Computed values

Formula & Symmetry & Case & Method & Result \\
\hline
Nb5PS4 & P-6m2 & spin-orbit: if heavy & r2SCAN & r2SCAN resistivity of a square wire of width 8 nm at room temperature, including any spin-orbit correction 25.6 μΩ cm \\
Ca2LaN2 (calcium lanthanum nitride) & R-3m, #166 & - & r2SCAN & r2SCAN resistivity of a square wire of width 8 nm at room temperature, including any spin-orbit correction 36.0 μΩ cm; r2SCAN Drude scattering time τ of electrons at room temperature, including any SOC correction 58.2 fs; phonon-limited resistivity at 77 K from the Ziman formula (r2SCAN, including any spin-orbit correction) 1.49 μΩ cm; unscreened free-carrier plasma energy (r2SCAN meta-GGA, any SOC correction included) 2.29 eV; phonon-limited TCR at room temperature (r2SCAN, including any SOC correction) 0.401 % per K; maximum-to-minimum directional resistivity ratio 56.80 \\
Nb-Zn-Ga compound NbZn2Ga & P4/mmm, #123 & spin-orbit: if heavy & r2SCAN & r2SCAN resistivity of a square wire of width 8 nm at room temperature, including any spin-orbit correction 27.6 μΩ cm \\
BC11Si12 & P3m1, #156 & spin-orbit: if heavy & r2SCAN & r2SCAN resistivity of a square wire of width 8 nm at room temperature, including any spin-orbit correction 96.9 μΩ cm \\
B5CMg3 & Amm2, #38 & spin-orbit: if heavy & r2SCAN & r2SCAN resistivity of a square wire of width 8 nm at room temperature, including any spin-orbit correction 18.3 μΩ cm \\
RuRh3In4 & Cmmm & - & r2SCAN & r2SCAN resistivity of a square wire of width 8 nm at room temperature, including any spin-orbit correction 37.1 μΩ cm; Drude relaxation time at room temperature 65.3 fs; phonon-limited resistivity at 77 K from the Ziman formula (r2SCAN, including any spin-orbit correction) 0.73 μΩ cm; plasma energy ħω_p (r2SCAN) 4.12 eV; phonon-limited TCR at room temperature (r2SCAN, including any SOC correction) 0.357 % per K; resistivity anisotropy ρ_max/ρ_min (r2SCAN, with any spin-orbit correction) 1.25 \\
B2N2Zr3 & P-6m2, #187 & spin-orbit: if heavy & r2SCAN & r2SCAN resistivity of a square wire of width 8 nm at room temperature, including any spin-orbit correction 34.3 μΩ cm \\
Sc4N3 (scandium nitride) & C2/m, #12 & spin-orbit: if heavy & r2SCAN & r2SCAN resistivity of a square wire of width 8 nm at room temperature, including any spin-orbit correction 29.2 μΩ cm \\
Mg-Cu-Zn compound Mg2Cu3Zn & P63/mmc, #194 & - & r2SCAN & r2SCAN resistivity of a square wire of width 8 nm at room temperature, including any spin-orbit correction 15.1 μΩ cm; r2SCAN Drude scattering time τ of electrons at room temperature, including any SOC correction 16.4 fs; phonon-limited resistivity at 77 K from the Ziman formula (r2SCAN, including any spin-orbit correction) 1.24 μΩ cm; unscreened free-carrier plasma energy (r2SCAN meta-GGA, any SOC correction included) 5.96 eV; phonon-limited TCR at room temperature (r2SCAN, including any SOC correction) 0.366 % per K; resistivity anisotropy ρ_max/ρ_min (r2SCAN, with any spin-orbit correction) 1.96 \\
CaF2-type CoSi2 & - & spin-orbit: if heavy & r2SCAN & r2SCAN resistivity of a square wire of width 8 nm at room temperature, including any spin-orbit correction 19.1 μΩ cm \\
ZrTiCN & R3m & spin-orbit: if heavy & r2SCAN & r2SCAN resistivity of a square wire of width 8 nm at room temperature, including any spin-orbit correction 28.9 μΩ cm \\
Mg-Ag-Cd compound MgAg6Cd & Fm-3m, #225 & spin-orbit: if heavy & r2SCAN & r2SCAN resistivity of a square wire of width 8 nm at room temperature, including any spin-orbit correction 16.1 μΩ cm \\